Simulation summary

Formula, Case, Method, Remark, Average bond length d_avg of surface O coordinated to 2 metal atoms [Å], avg. Bader charge of surface O (CN = 2) [e], Average bond length d_avg of surface O coordinated to 3 metal atoms [Å], avg. Bader charge of surface O (CN = 3) [e], Average bond length d_avg of surface O coordinated to 4 metal atoms [Å], avg. Bader charge of surface O (CN = 4) [e]
freestanding (211)-oriented antipolar Pbca HfO2 thin film with a thickness of 3 cation layers, "indexed on a 10.0 × 5.2 × 5.0 Å cell, bare", r2SCAN+rVV10, not checked against measurements, 1.99, -1.25, 2.15, -1.33, 2.17, -1.34